Simulation summary

Co₂Ge₂NbSi₂Y [Immm] by r2SCAN -> ratio of the highest to the lowest plasma frequency 1.43